First-principles data

[optB86b-vdW] Pd2BaPSb (P4mm) (remark: doubtful): near-Fermi-level density of states (DOS, window half-width ≈ 0.4 eV) = 0.409 states/eV per atom
[GGA-PBEsol] AuCu2Ni (P2/m): near-Fermi-level density of states (DOS, window half-width ≈ 0.4 eV) = 0.606 states/eV per atom
[GGA-PBEsol] ordered ThAs0.5P0.5 (P4/mmm): near-Fermi-level density of states (DOS, window half-width ≈ 0.4 eV) = 0.692 states/eV per atom, Hill shear modulus = 48.86 GPa, Young's modulus (Voigt–Reuss–Hill average) = 127.8 GPa, ThP–ThAs mixing energy (Pm-3m endmembers as reference) = 12.17 meV atom⁻¹, Voigt-Reuss-Hill Poisson ratio ν_VRH = 0.307, longitudinal wave velocity of the polycrystalline aggregate = 4.088 km/s
[GGA-PBE] ordered W0.75Mo0.25Ge0.25Si1.75 (Pmm2), neutral Ge_W (next to 1 Ge and 9 Si), 24-site supercell: near-Fermi-level density of states (DOS, window half-width ≈ 0.4 eV) = 0.279 states/eV per atom